{"compound": "cyclo[CH(O)CHCHCHCH](ads) → CHCHCHCH(CH)O(ads) on Mo(111)", "method": "optB88-vdW//rev-vdW-DF2", "remark": "not checked against measurements", "reaction energy with each species adsorbed separately [eV]": -0.02}
{"compound": "the reaction SiFI3* → SiI3* + F* on Si-terminated NiSi2(111)", "method": "optB88-vdW//rev-vdW-DF2", "remark": "not checked against measurements", "reaction energy with each species adsorbed separately [eV]": -1.07}
{"compound": "a-Si2N2O", "system": "reaction Si-N + NH3 → Si-NH2 + H-N of one molecule with one Si-N bond, for one representative 1.72 Å Si–N bond, attacked Si coordinated by 4 N, leaving N by 3 Si, at 118° and 128° to the breaking bond", "method": "r2SCAN on r2SCAN+rVV10 geometries", "remark": "the same calculation in r2SCAN+rVV10 missed its lab check on reaction energies; a learned potential made the glass; other bonds change too; the attacked bond doesn't fully break", "net reaction energy E_rxn (reference: molecule in vacuum and empty glass matrix, negative values favorable) [eV]": 1.68}
{"compound": "Cu2O(100) slab with 5.6 bridge-bonded OH per nm² (native Cu oxide model)", "system": "reaction Ru(tmm)(CO)3 → Ru(tmm)(CO)2* + CO (Ru(tmm)(CO)3 = tricarbonyl(trimethylenemethane)ruthenium) at a full inhibitor layer of aniline (bound by aniline + OH* → C6H6N* + H2O; 4.2 per nm²), less one molecule per cell,, slab cell with a surface area of 1.43 nm²", "method": "r2SCAN+rVV10", "remark": "not checked against measurements", "energy change of reaction from isolated reactants to adsorbed products [eV]": 1.01, "reaction energy between isolated reactants and isolated products [eV]": 1.47}